DFT results

We ran r2SCAN+rVV10 on Gd6WO12 (No. 148) (face: (2 1 1)) and found that its surface energy of the most stable (211) termination is 1.14 J/m2.